| crystal | system | functional | remark | +2/0 trap level above the GaAs valence band edge [eV] |
|---|---|---|---|---|
| an O vacancy near the interface of HfO2 on Ga-terminated GaAs(001) | 2.3 Å into the amorphous HfO2 from interface 2, the lower cation-terminated (001) face of GaAs against HfO2, at a site bonded to 3 Hf | r2SCAN | one site in one model; one charge is only metastable; the defect moves or rebonds away from this site; not converged with the cell's size; a lower structure may be missing; the same calculation in HSE06 missed its lab check | 2.10 |